First-principles data

Formula	Space group	System	Functional	Result
MnRu2Al3	P-3m1	(01-12) surface	r2SCAN	electron work function 4.76 eV
orthorhombic CrGe₃	Pmma, No. 51	-	r2SCAN	ρ_calc 5.60 g/cm³; atomization energy per atom 3.68 eV per atom; electronic density of states at the Fermi level N(E_F) 0.186 per eV per atom
rhombohedral BaZr(BO₃)₂	R3̄, No. 148	-	r2SCAN	incompressibility 97 GPa
orthorhombic Ti₃Co₂NiCuIn	Pmm2, No. 25	-	r2SCAN	ρ_calc 7.39 g/cm³; energy above the convex hull of competing phases 77 meV/atom; atomization energy per atom 4.58 eV per atom; electronic density of states at the Fermi level N(E_F) 0.64 per eV per atom